First-principles data

* La2Th3O in C2/m, (11-2) surface: DFT (r2SCAN) electron work function 3.41 eV
* K2O3Pb2 (3 0 1) in I213: DFT (r2SCAN) (remark: may be polar) surface energy per unit area 0.53 J m-2
* Ni3O8Pt in P4332: r²SCAN+U ρ 6.34 g cm⁻³, signed distance to the hull of all other phases (positive above) 119 meV/atom
* Al9Cu2Y3 (1 2 3) in Immm: DFT (r2SCAN) surface energy per unit area 1.29 J m-2
* CrO4Pb in I41/amd, K replacing Pb: the study of a defect (r²SCAN, against HSE06's band edges, with one trapped carrier's self-interaction removed) defect formation energy E_f (EF at midgap, most favorable chemical potentials) 1.31 eV
* AsHf3N3 in C2/m: DFT (r2SCAN) magnetic moment 0.00 Bohr magnetons per atom
* BiNaO5Si in C2/c: hybrid DFT (HSE06) calculated energy gap 2.72 eV
* GdInTeO6 in P321: BEEF-vdW calculated energy gap 2.41 eV
* GeNaO5RbTi in Cmme: DFT (r2SCAN) magnetic moment 0.00 Bohr magnetons per atom
* InO3Sc in Ibca: hybrid DFT (HSE06) calculated energy gap 4.17 eV
* O4SiV2 (1 0 0) in Fd-3m: r²SCAN+U ionization energy 4.49 eV
* Cd3MgO4 in Pmn21: DFT (r2SCAN) magnetic moment 0.00 Bohr magnetons per atom
* Cu4LaPt in F-43m: DFT (r2SCAN) ΔHf -0.32 eV/atom
* AsS7 in P1: G0W0 with spin-orbit coupling calculated energy gap 3.57 eV
* Co2Ga4O9 in C2/m: r²SCAN+U K0 190 GPa
* Ba6O18Ta5 in R-3m: DFT (r2SCAN) G 70 GPa, Young's modulus (Y) 178 GPa
* Cs8FH7S4Se3 in Pm, without spin polarization: r²SCAN+rVV10 calculated direct band gap 3.54 eV
* PdSSe in P21/c: r²SCAN+rVV10 ρ 5.86 g cm⁻³, signed distance to the hull of all other phases (positive above) 17 meV/atom, E_coh 3.72 eV/atom
* MgSb2Zr (10-17) in R-3m: r²SCAN+rVV10 electron work function 4.29 eV
* B3Ba7O13PTe in P63mc: DFT (r2SCAN) magnetic moment 0.00 Bohr magnetons per atom
* Sr3ONF in Imm2: hybrid DFT (HSE06) calculated energy gap 2.46 eV
* Cs4Se3Zn in P21/m: G0W0 with spin-orbit coupling calculated energy gap 3.69 eV
* InNbO3 in R3m: r²SCAN+rVV10 magnetic moment 0.00 Bohr magnetons per atom
* Li2Ni2Ga2Ge in R3m: DFT (r2SCAN) magnetic moment 0.00 Bohr magnetons per atom
* Hf2NbSi2 in P4/mbm, (310) surface: DFT (r2SCAN) surface energy per unit area 2.52 J m-2
* CuIn2KO4 in P-3m1: HSEsol calculated direct band gap 2.84 eV, calculated band gap with SOC 1.81 eV, ρ 6.01 g cm⁻³, signed distance to the hull of all other phases (positive above) 0 meV/atom
* β-Ga2Se3: r²SCAN+rVV10 ρ 5.07 g cm⁻³, signed distance to the hull of all other phases (positive above) -24 meV/atom, E_coh 3.51 eV/atom [experiment: Ga2Se3 (phase not stated): cohesive energy = 3.37 eV per atom (heats of formation)]
* Al2CsSbTe2 in P-4m2: evGW0 calculated energy gap 2.43 eV
* Cs2GeSe3 in C2/m: DD-r²SCANH with spin-orbit coupling calculated energy gap 3.63 eV
* Al3AuCa3Ge2 in P-62m, face: (0 0 1): r²SCAN+rVV10, with faces that a learned potential relaxed and DFT didn't E_form of a 5 nm particle from MLFF-relaxed slabs not re-relaxed in DFT -0.507 eV/atom
* Rh5Al3 in Cmmm: DFT (r2SCAN) magnetic moment 0.00 Bohr magnetons per atom
* InLuMg2O10P2 in P21/c: r²SCAN+rVV10 average volume per atom 12.2 Å³/atom